Task: estimate the PBEsol result for TiSi3O8 (Cmmm).
Answer: enthalpy of formation -2.84 eV atom⁻¹

Q: What does PBEsol give for NaTlSb2Se4 (C2/m) (remark: doubtful)?
A: The computed E_g^dir is 0.651 eV.

Q: What does PBEsol give for SnSiC2 (P-4m2) (+3% biaxial strain in the (110) plane, other dimensions held)?
A: The min. optical phonon freq. at Γ (imag. as negative) is 225.7 1/cm.

Q: What does r2SCAN give for RuTiCN (P63mc) (at 2 GPa)?
A: The average DOS within approximately ±0.2 eV of the Fermi level is 0.418 states/eV per atom.